[PBEsol] Pb₆Cd₄Se₄TeS₅ (#6): calculated minimum direct band gap = 0.314 eV
[B3LYP] ZrTiSnS₆ (#156): calculated minimum direct band gap = 1.756 eV
[r2SCAN] Pb₄Sn₃S₆Se (#8), under uniaxial strain of +2% in the [010] direction, other dimensions fixed (remark: doubtful: a control may not isolate what it is meant to, or may not be quite as described): calculated minimum direct band gap = 0.337 eV
[HSE06] InAl11O17 (P63/mmc), +1% biaxial strain in the (10-10) plane: calculated minimum direct band gap = 4.832 eV
[rev-vdW-DF2] ScSeCl (#59): calculated minimum direct band gap = 1.317 eV
[HSE06] Cu₂ZnCl₄ (#121): calculated minimum direct band gap = 3.136 eV
[PBE0] Na₆AsPS₈ (#6), under uniaxial strain of +2% in the [001] direction, other dimensions fixed: calculated minimum direct band gap = 4.131 eV
[M11] carbon bisulfide (CS₂) (#64): calculated minimum direct band gap = 8.640 eV